First-principles data

Crystal  Space group  Method  Bulk modulus K [GPa]
GaAsO4  No. 65  r²SCAN  221
TaBiSnBaO6  No. 8  GGA-PBEsol  87
Sn2CdPbSe4  No. 10  BEEF-vdW  46
TiIrCoIn  F-43m  GGA-PBEsol  200